At the r²SCAN level, Sr2InTaO6 (C2/m) shows a bulk modulus B of 162 GPa. According to PBE, TmHfPd4Sn2 (R-3m) has a ρ_calc of 11.23 g/cm³, a signed distance to the hull of all other phases (positive above) of 9 meV atom⁻¹ and an electronic DOS g(EF) of 0.43 per eV per atom. At the r²SCAN level, chalcopyrite InAlAs2 (I-42d) shows a volume per atom of 25 Å³/atom. According to HSEsol, KY2InS4 (C2/m) has a heat of formation of -1.8 eV atom⁻¹. Measurements on Cs2O (R-3m) find a band gap of 2.0 eV (approximate). At the r2SCAN+rVV10 level, Cs2O (Pnnm) shows a computed band gap of 1.5 eV. According to r2SCAN+rVV10, MgZnS2 (R-3m) has a volume per atom of 17 Å³/atom. At the r2SCAN+rVV10 level, Gd(NH2)3 (P63/m) shows a ρ_calc of 4.41 g/cm³, a signed distance to the hull of all other phases (positive above) of 74 meV atom⁻¹ and an atomization energy per atom of 3.86 eV atom⁻¹. At the r2SCAN+rVV10 level, BrCl (Cmcm) shows a magnetic moment per atom of 0.0 μ_B/atom. At the r²SCAN level, EuIrAs (I41md) shows a rigidity modulus of 35 GPa and a Young's modulus E of 96 GPa. When BeCO3 (phase not stated) is measured, the formation enthalpy is -1024 kJ/mol. At the r²SCAN level, BeCO3 (Ama2) shows a heat of formation of -2.1 eV atom⁻¹. According to HSE06, LiBaSb (F-43m) has a computed smallest direct gap of 2.22 eV. According to r2SCAN+U, MoOF2 (Cc) has a ρ_calc of 4.70 g/cm³ and a signed distance to the hull of all other phases (positive above) of 41 meV atom⁻¹.